{"compound": "Ga2ZnGeO6", "space_group": "R3", "method": "MN15-L", "average electron effective mass [m_0]": 0.24}
{"compound": "CdHgC4N4SeS3", "space_group": "P1", "method": "r²SCAN", "average electron effective mass [m_0]": 1.48}
{"compound": "Na2TeCl2Br4", "space_group": "I4/m, #87", "method": "rMGGAC", "average electron effective mass [m_0]": 1.14}
{"compound": "BaVAsO6", "space_group": "P312, #149", "method": "r²SCAN", "average electron effective mass [m_0]": 1.11}